According to DFT (r2SCAN), O_i near the amorphous SiO2/amorphous InGaZnO4 interface, model 2 (within the a-InGaZnO4 film, 4.0 Å away from interface no. 2, (2 In, 1 Zn)-coordinated at net charge +1, (2 In, 1 Zn)-coordinated at net charge -2) (remark: one site in one model; a metastable level in HSE06; the glass itself may hold the carrier; the defect moves or rebonds away from this site; not converged with the cell's size; its depth differs with its charge; the same calculation in HSE06 missed its lab check) has a transition level above valence band of amorphous InGaZnO4 (0/-1) of 1.46 eV and a transition level above valence band of amorphous InGaZnO4 (-1/-2) of 0.47 eV.